Calculated properties

WMoTe4 (#6), 2D slab, 2 layers; GGA-PBE; computed band gap: 0.0 eV
Nb6AlGa (Pm-3), Pb substituting for Ga, 1 in 4; PET-OMat-S (machine-learned potential); substitution energy: 1.1 eV